amorphous indium zinc oxide with an atomic In:Zn ratio of 1:1, In atom (bonded to 6 O; 3.89 Å from the defect) at an O vacancy (charge +2; the missing O was bonded to 1 In and 3 Zn; nearest metals In at 1.9 Å, Zn at 2.2 Å, Zn at 2.6 Å, Zn at 3.0 Å and Zn at 3.3 Å) by r²SCAN (remark: such values missed their lab check, which had only other elements; a learned potential made the glass; includes a lasting rearrangement of the glass) → C_Q (e²qQ/h) of ¹¹⁵In 287 MHz, EFG asymmetry parameter η 0.44
single-layer α-In₂Se₃-structured Al₂S₂Se with atomic planes S/Al/Se/Al/S from the bottom up, in a form that is polar, but stacked as AbBaC, on its own relaxed lattice by GGA-PBEsol (remark: not checked against measurements) → energy relative to the polar phase -9.20 meV per 5-atom cell
bare monoclinic ZrO2(001), C atom (in C2H5O; bonded to 2 H, O and C) of reacted EtOH (split into C2H5O (on Zr) and H (on O)), coverage 0.93 per nm² by r2SCAN on r2SCAN+rVV10 geometries (remark: the surface is metastable, as it has a lower form; other products may be lower) → atoms-in-molecules (AIM) charge on C in the ground state 0.53 e, Bader charge on core-ionised C, counting the hole's positive charge -0.55 e, number of electrons gained by the adsorbate on core-hole formation from Bader analysis, which overestimates the charge transfer 0.18
zirconium adatom on tantalum (100) by transition-state theory on RPBE with r2SCAN+rVV10's prefactor (remark: the same calculation in r2SCAN+rVV10 missed its lab check on barriers; functionals disagree on its spin) → surface-diffusion hop rate per path, lowest-barrier direction, 25 °C 40000 s⁻¹, surface-diffusion hop rate per path, lowest-barrier direction, 100 °C 1.5e+06 s⁻¹, surface-diffusion hop rate per path, lowest-barrier direction, 250 °C 9.1e+07 s⁻¹, surface-diffusion hop rate per path, lowest-barrier direction, 400 °C 9e+08 s⁻¹
a-InGaZnO (In:Ga:Zn = 2:1:3), In atom (with a share of the trapped electrons; neighbours O at 2.17, 2.24, 2.27, 2.28 and 2.42 Å; nearest metal Zn at 2.87 Å; 4.22 Å from the defect) at interstitial H (charge -1; as a hydroxyl; nearest metals Zn at 2.3 Å, Zn at 2.4 Å, Ga at 2.7 Å, Zn at 2.9 Å and Ga at 3.0 Å) by LAK ΔSCF on r2SCAN geometries (remark: not checked against measurements; a learned potential made the glass; it may ionize in a larger cell; metals trap two of the electrons, and in HSE06 such forms are almost never as stable as charge +1; without the cell's charged background, about 0.2 eV higher per unit of positive charge) → In 3d XPS binding energy shift vs. the mean over In atoms in the defect-free film -0.71 eV
theta-aluminum oxide, hafnium incorporated on the aluminum sublattice neighboring magnesium incorporated on the aluminum sublattice, charge -1, spin 1/2, on the Al site with 6 O at a mean 1.93 Å and the Al site with 6 O at a mean 1.93 Å, about C1 symmetry, nucleus: Mg with 6 O at 1.97 to 2.19 Å, part of the defect, 3.15 Å from the atom with the most spin by r2SCAN on HSE06 geometries (remark: the isotropic part lacks core polarization) → A_iso(²⁵Mg) 0.09 MHz, ²⁵Mg axial hyperfine parameter b (A∥ = a + 2b) -0.07 MHz
amorphous gallium zinc oxide with an atomic Ga:Zn ratio of 1:5, 15 O atoms (those within 4 Å of the defect) at an O vacancy holding one H (charge -1; as H on metal; the missing O was bonded to 4 Zn; nearest metals Zn at 1.6 Å, Zn at 1.8 Å, Zn at 1.8 Å, Zn at 2.5 Å and Zn at 3.4 Å) by r²SCAN (remark: not checked against measurements; a learned potential made the glass; metals trap two of the electrons, and in HSE06 such forms are almost never as stable as charge +1; without the cell's charged background, about 0.2 eV higher per unit of positive charge) → mean initial-state ΔEB(O 1s) relative to the same atoms with no defect -0.11 eV
cubic ZnS (F-43m) doped with I on 3.12% of the S sites (8.0×10²⁰ cm⁻³), periodically repeated neutral dopants, lattice constants fixed at the undoped r2SCAN values, no SOC by LAK on r2SCAN geometries (remark: not checked against measurements; the sampled k-points may miss some valleys) → EF relative to the CB edge (undoped host, equal number of excess electrons, jellium countercharge) 0.922 eV
chlorinated (1̄11)-oriented slab of monoclinic HfO₂ with 9.2 × 10¹⁴ chlorine atoms per cm², ligand transfer Cl* + Si(CH3)3(NMe2) → NMe2* + SiCl(CH3)3, which hands NMe2 to a top Hf atom (originally bonded to 4 O and 3 Cl), simulation cell with a 1.31 nm² cross-section parallel to the surface by HSE06-D3(BJ)//r2SCAN+rVV10 (remark: not checked against measurements; includes the strain of a crowded layer) → adsorption energy E_ads prior to reaction, with negative values for exothermic adsorption -0.62 eV, overall reaction energy for the lowest-energy surface structure found, separated reactants to separated products 0.82 eV
H-terminated Ge(111) (one H per surface Ge atom), etch step (*Ge)2GeF2 + HF(g) + H2O(g) → (*Ge)GeF3 + *GeH + H2O(g) (HF breaking the Ge-Ge back bond, with H2O as the proton's relay; once the site has reacted with 1 HF), computational cell spanning 1.25 nm² in the surface plane by HSE06-D3(BJ)//r2SCAN+rVV10 with a ωB97M-V cluster correction (remark: r2SCAN+rVV10 missed its lab check on barriers; a lower path may exist) → E(TS) − E(adsorbed reactants) 2.23 eV, TS energy relative to isolated reactants 1.34 eV, backward activation energy Ea,b (adsorbed products as reference) 1.62 eV
a-InGaZnO (In:Ga:Zn = 10:1:1), In atom (bonded to 6 O; to 5 O without the defect; 3.37 Å from the defect) at an O vacancy holding one H (charge +1; as H on metal; the missing O was bonded to 4 In; nearest metals In at 2.0 Å, In at 2.5 Å, In at 2.6 Å, In at 3.4 Å and In at 4.2 Å) by r²SCAN (remark: not checked against measurements; a learned potential made the glass; without the cell's charged background, about 0.2 eV higher per unit of positive charge; with the core hole its sign may differ) → initial-state In 1s core-level shift (CLS) from the mean In binding energy in the defect-free film 0.28 eV, ΔEB(In 1s, initial state) with respect to the same site in the defect-free cell 0.09 eV
hexagonal boron nitride, aluminum incorporated on the boron sublattice neighboring a nitrogen vacancy defect, at the measured lattice, charge 0, spin 1/2, about C2 symmetry, nucleus: N with 3 B at 1.44 to 1.45 Å, 3.78 Å from the atom with the most spin, mean of 2 alike by DD-PBE0 on HSE06 geometries → isotropic hyperfine parameter A_iso of ¹⁴N 1.01 MHz, dipolar hyperfine coupling T of ¹⁴N (A∥ = A_iso + 2T) 0.18 MHz, e²Qq/h (¹⁴N) 0.15 MHz, net spin within the atom's Voronoi cell 0.002 electrons
Ru (ruthenium) (P6₃/mmc), free-standing (101̄0) slab, 1.17 nm thick,, 10-atomic-layer film at 300 K, current flow parallel to [12̄10], two Ru-terminated surfaces with a first interlayer distance of 0.78 Å as cleaved, 8.7 H adatoms per nm² in an ordered array on the upper one by r²SCAN (remark: not checked against measurements; magnetic here, unlike the bulk, perhaps spuriously; functionals differ widely on its moments) → ballistic conductance per unit width 18.4 G₀/nm, area-normalized ballistic conductance 1.22 ×10¹⁵ S/m², bulk-normalized ballistic conductance per area 0.836, (σ/τ)/(σ/τ)_bulk at equal constant τ 0.635, fraction of the ballistic conductance carried by the more conductive spin channel 53 %, ballistic conductance relative to the clean film along the same crystal direction 0.886
Hacac adsorbed on Al/Ru-terminated RuAl(110), Hacac: acetylacetone (enol) by r2SCAN+rVV10//rev-vdW-DF2 (remark: the same calculation in rev-vdW-DF2 missed its lab check on binding energies; the slab's lower magnetic state isn't used) → adsorption Gibbs free energy ΔG_ads(T, p) at T = 200 °C and p = 10 Pa, harmonic approximation -0.48 eV, adsorption Gibbs free energy ΔG_ads(T, p) at T = 300 °C and p = 10 Pa, harmonic approximation -0.17 eV, adsorption Gibbs free energy ΔG_ads(T, p) at T = 400 °C and p = 10 Pa, harmonic approximation 0.14 eV
F-transfer step from adsorbed SiH₃F to the Ir(100) surface, SiH₃F* → SiH₃* + F* by RPBE//rev-vdW-DF2 (remark: it probably has a faster way to split; only an estimate, as no saddle converged; a reactant or product has no intact minimum) → apparent activation energy relative to the gas-phase reactant 0.09 eV
clean GaN (101̄0), reaction NH2N(CH3)2(g) → NH2* + N(CH3)2* (dissociative adsorption; NH2 goes to the N atom and N(CH3)2 to the Ga atom) at two bonded surface atoms (bare Ga and bare N), cell cross-section 1.32 nm² parallel to the surface by rev-vdW-DF2//r2SCAN+rVV10 (remark: not checked against measurements) → E_ads of the unreacted molecule (negative = bound) -2.10 eV, E(product) − E(separated reactants) -2.00 eV
SiH3SiHSiH3 adsorbed on Si-terminated MnP-type RhSi(011) (axes b < a < c) precovered with 4.4 PF3 per nm², 1.58 nm² of surface per periodic cell by r2SCAN+rVV10//rev-vdW-DF2 (remark: the same calculation in rev-vdW-DF2 missed its lab check on clean surfaces; an adsorbed state may be short-lived) → formation energy with SiH₄(g) and H₂(g) as reference states 0.00 eV
HfO₂ in the tetragonal P42/nmc structure with Eu replacing 18.8% of the cations, charge-balanced by vacancies on 4.69% of the O sites, zero external stress, random alloy modelled by one Hf₂₆Eu₆O₆₁ SQS by r2SCAN+rVV10 (remark: the tetragonal cell is distorted, and is tetragonal only on average; nearer to cubic than to tetragonal) → ECN(Eu) 7.4, average length of bonds to Eu 2.367 Å, ECN(Hf) 6.7, average length of bonds to Hf 2.135 Å, ECN(O) 3.4, average length of bonds to O 2.160 Å
amorphous ZnSnO₃ network, reaction Zn-O + H2O → Zn-OH + H-O of one molecule with one Zn-O bond, for one 1.99 Å bond chosen as representative, with 4 O around the Zn under attack and 4 Zn around the leaving O, at 90°, 109° and 113° to the bond by r2SCAN on r2SCAN+rVV10 geometries (remark: the same calculation in r2SCAN+rVV10 missed its lab check on reaction energies; a learned potential made the glass; other bonds change too; the search is unsure in glasses with a metal; the energy may include a settling of the glass; the search may have missed a lower form) → energy of the product minus that of the free molecule plus the empty glass 1.53 eV
amorphous indium gallium oxide with an atomic In:Ga ratio of 2:1, O atom (bonded to 2 In and 1 Ga; 2.89 Å from the defect) at an O vacancy (charge +2; the missing O was bonded to 3 In and 1 Ga; nearest metals Ga at 1.8 Å, In at 2.1 Å, In at 2.1 Å, In at 2.6 Å and Ga at 3.8 Å) by LAK on r2SCAN geometries (remark: such values missed their lab check; a learned potential made the glass; includes a lasting rearrangement of the glass; the sign means little, as η is near 1) → ¹⁷O quadrupolar coupling constant C_Q -4.52 MHz
first intermediate in the aqueous oxidation of the Ge-Ge bond of Ge(OH)2F-GeH3 (a cluster model of germanium) by peracetic acid, 3 further explicit waters, etchant at 1 mol/L, multistep oxidation; at this point: adduct by B3LYP-D4/C-PCM → Ge–Ge distance to the leaving group 2.436 Å
reaction Al(Me-amd)Cl2* → AlCl2* + Me-amd* on Al/Cu-terminated θ-CuAl2(101), Me-amd: N,N'-dimethylacetamidinate by rev-vdW-DF2 → Al–N distance in the transition state, breaking bond 2.65 Å, transition-state imaginary-mode wavenumber with immobile slab atoms, sign dropped 107 cm-1, net atomic Bader charges summed over the adsorbate in the transition state -0.56 e, ZPE difference between transition state and initial state -0.02 eV
TiN(111), with a full layer of NH in the places of the next N, N atom (in C6H18N3Zr; bonded to 2 C and Zr; accepting an H bond from N; one of 3 alike) of the adsorbed product of the step N-H* + Zr(NMe2)4 → N-Zr(NMe2)3* + HNMe2, coverage 1.08 per nm² by r2SCAN ΔSCF on r2SCAN+rVV10 geometries (remark: its lab check passed, but had no case like this; an idealized termination; the product may have lower forms; the hole is probably overscreened in this small cell) → BE(N 1s) relative to the Fermi edge with single-line experimental calibration 398.02 eV, N 1s chemical shift referenced to the substrate's own N 1s line 0.80 eV, final-state component of the N 1s CLS (referenced to the substrate line) 1.64 eV
hexagonal La2O3 (P-3m1), Si on La's site next to interstitial O, charge -1, on the O site with 4 La at 2.37 to 2.45 Å, atom: O with 1 Si at 1.63 Å and 3 La at 2.49 to 2.62 Å, part of the defect by HSE06 ΔSCF on r2SCAN geometries (remark: such values missed their lab check) → O 1s core-level binding energy shift relative to the average over O sites in the perfect crystal 0.36 eV